{"compound": "a-InGaZnO (In:Ga:Zn = 1:2:1)", "system": "In atom (bonded to 6 O; 3.18 Å from the defect) at an O vacancy holding one H (charge -1; as H on metal; the missing O was bonded to 1 In, 2 Ga and 1 Zn; nearest metals Ga at 1.8 Å, In at 2.0 Å, In at 2.2 Å, Zn at 2.5 Å and In at 3.2 Å)", "method": "LAK on r²SCAN geometries", "remark": "such values missed their lab check, which had only other elements; a learned potential made the glass; the structure isn't a minimum in HSE06; metals trap two of the electrons, and in HSE06 such forms are almost never as stable as charge +1", "quadrupole coupling C_Q of ¹¹⁵In [MHz]": -262}